Calculations on Ti–O bond cleavage in the titanium silicate cluster model Ti(OH)3–OSi(OH)3 by HF with H3O⁺ in aqueous solution (with 3 extra waters treated explicitly, 1 mol L⁻¹ preassembled etchant, metal first coordinates the incoming group) with r2SCAN-D4/SMD//B3LYP-D4 (remark: this method missed its lab check; the metal has fewer neighbors than in many solids, so may react far more easily than its film; the metal may hold too few waters; ωB97M-V's barriers on metals are below measured ones; forms with a further bridge, which can be much lower, were left out) yield a Gibbs energy barrier at 25 °C (largest rise from the reactants or any minimum reached first) of 44.4 kJ/mol and a log10 of the Eyring rate per bond in s⁻¹ (25 °C, 1 mol/L of preassociated etchant) of 5.0. With PBE0-D3(BJ)/SMD//B3LYP-D4, we obtain for the reaction of neutral HF with Si(OH)3-CH2F in water that breaks the Si-C bond (cluster model of an as-made or post-plasma low-k film) (3 extra explicit H2O, [etchant] = 1 M, associative pathway) (remark: this method missed its lab check) a Gibbs energy barrier at 25 °C (largest rise from the reactants or any minimum reached first) of 148.0 kJ/mol and a log10 of the Eyring rate per bond in s⁻¹ (25 °C, 1 mol/L of etchant) of -13.1.